Calculated properties

Within PBEsol ΔSCF on r²SCAN+rVV10 geometries, an N atom (bonded to 2 C and Hf; one of 2 alike) of intact adsorbed HfCp(NMe2)3 on fluorinated monoclinic HfO2(-111) with a surface F density of 18.3 × 10¹⁴ cm⁻² (adsorbed at a surface density of 0.76 × 10¹⁴ per cm²) (remark: not checked against measurements; the surface is metastable, as it has a lower form; a bond of the surface opens) is found to have a core-level N 1s binding-energy shift (relative to N bonded to 2 C and Hf in gaseous HfCp(NMe2)3, a mean over 3 such atoms) of 1.23 eV. An N atom (bonded to 2 C and Hf; one of 3 alike) of intact adsorbed Hf(NEt2)4 on amorphous SiO2 with 4.1 F per nm² (coverage 0.69 per nm²) was studied in r²SCAN ΔSCF on r²SCAN+rVV10 geometries (remark: not checked against measurements; one small patch, and a learned potential made the glass; the surface is metastable, as it has a lower form), where its core-level N 1s binding-energy shift (relative to N bonded to 2 C and Hf in gaseous Hf(NEt2)4) equals 0.65 eV, its initial-state part of the N 1s shift (relative to N bonded to 2 C and Hf in gaseous Hf(NEt2)4) equals 1.22 eV and its final-state (screening) part of the N 1s shift (relative to N bonded to 2 C and Hf in gaseous Hf(NEt2)4) equals -0.57 eV. An N atom (in H3N2; bonded to H and N, and to Ga of the surface) of the adsorbed product of the step N2H4 → NHNH2* + H* (N2H4 dissociates at a bond to H) on bare GaN(10-10) (coverage 1.01 per nm²) was studied in HSE06 ΔSCF on r²SCAN+rVV10 geometries (remark: not checked against measurements; the product may have lower forms), where its core-level N 1s binding-energy shift (relative to N bonded to 2 H and N in gaseous N2H4) equals -2.26 eV. Within HSE06 ΔSCF, an N atom (bonded to 3 Si at 1.69 to 1.80 Å; 2.8 Å from the defect's centre; 1.5 Å into the amorphous Si3N4 from the interface) at an N dangling bond (backed by two Si) with Se in place of the N (charge 0; 4.2 Å into the amorphous Si3N4 from the interface) in a stack of SiO2 on Si3N4 (remark: atoms' shifts narrowly missed their lab check; one small model of the interface) is found to have a core-level N 1s binding-energy shift (relative to the mean line inside the amorphous Si3N4 without the defect) of -0.09 eV. Within r²SCAN ΔSCF on r²SCAN+rVV10 geometries, an N atom (in C2H8NOSn; bonded to H, 2 C and Sn; donating an H bond to O) of the adsorbed product of the step (O)2Sn(NMe2)2* + H2O → (O)2Sn(NMe2)(OH)* + HNMe2 (earlier: Sn(NMe2)4 binds at O-H and loses NMe2 as HNMe2, then the grafted group loses NMe2 as HNMe2 to another O-H) on hydroxylated rutile SnO2(110) with terminal OH groups at 4.7 per nm² and bridging OH groups at 4.7 per nm² (adsorbed at a surface density of 0.78 × 10¹⁴ per cm²) (remark: not checked against measurements; one NMe2 had taken a further hydrogen beforehand, which the equation doesn't show; the product may have lower forms) is found to have a core-level N 1s binding-energy shift (relative to N bonded to 2 C and Sn in gaseous Sn(NMe2)4) of 2.22 eV, an initial-state part of the N 1s shift (relative to N bonded to 2 C and Sn in gaseous Sn(NMe2)4) of 2.85 eV and a final-state (screening) part of the N 1s shift (relative to N bonded to 2 C and Sn in gaseous Sn(NMe2)4) of -0.63 eV. Within HSE06 ΔSCF, an N atom (bonded to 3 Si at 1.76 to 1.82 Å; 3.6 Å from the defect's centre; 0.3 Å into the amorphous Si3N4 from the interface) at an N vacancy with added H (charge 0; 0.3 Å into the amorphous Si3N4 from the interface) in a stack of Si3N4 on Si(001) (remark: atoms' shifts narrowly missed their lab check; one small model of the interface; atoms move off their sites) is found to have a core-level N 1s binding-energy shift (relative to the mean line inside the amorphous Si3N4 without the defect) of 0.09 eV.